Computed values

In experiments on Mg0.5Zn0.5O (alloy), the band gap is 4.5 eV (film, metastable solid solution).
Task: estimate the PBEsol+D3 result for MgZnO2 (R3m).
Answer: calculated band gap 1.58 eV

Q: What does DFT-r2SCAN give for NaK2SbO4 (I-4)?
A: The calculated band gap is 3.47 eV.

Task: estimate the PBEsol+DMFT result for Pd5Co (P-62m).
Answer: calculated band gap 0.00 eV

Q: What does v2-sregTM give for NiCoRh4La2B2 (I4/mmm)?
A: The calculated band gap is 0.00 eV.